DFT results

| Crystal | Case | Theory | Remark | Result |
|---|---|---|---|---|
| reaction Rh(cyclo[CH2CHCHCHCHCH])(EtCp)* → Rh(EtCp)* + cyclo[CH2CHCHCHCHCH]* on Rh(211) | - | harmonic transition-state theory on r2SCAN+rVV10//rev-vdW-DF2 | the same calculation in rev-vdW-DF2 missed its lab check on barriers; the slab's lower magnetic state isn't used | log10 kb (s⁻¹ per site, unit coverages) at 300 °C 6.2 |
| a 5-atom Cu cluster on bare α-MoO3(010) | unreacted with the surface | DFT (PBEsol) | the same calculation in r2SCAN+rVV10 missed its lab check; may include a change of the surface itself; an atom lies within the surface | energy of the heaped or upright form less the flat-lying form -0.20 eV |